Simulation summary

When Ca substituting for La in MgLa2GeO6 in R-3 (1 in 8) is calculated with DFT-PBEsol, the substitution energy is 3.6 eV.

We ran DFT-r2SCAN on cadmium-site indium (In(Cd)) in cadmium difluoride (CdF2) in P42/mnm (sublattice concentration 1/8) and found that its substitution energy is 0.2 eV.

When Mg substituting for Li in LiNbO2 in P63/mmc (1 in 8) is calculated with rMS-RPBEl, the substitution energy is 1.7 eV.

We ran DFT-PBEsol on selenium-site carbon (C(Se)) in NiY5Se4 in I4/m (sublattice concentration 1/12) and found that its substitution energy is 3.2 eV.